First-principles data

As measured, TiN (Fm-3m) has a work function of 3.74 eV. Calculations on the (331) surface of TiN in Fm-3m (unreconstructed, vicinal to Ti-ended (111), lowest-energy edge termination in PBEsol at midway chemical potentials, whose least coordinated atom is Ti with 3 neighbours, with 0.67 more N atoms per period than the crystal and its terraces would have) with PBEsol (remark: not checked against measurements) yield a work function Φ of 3.8 eV.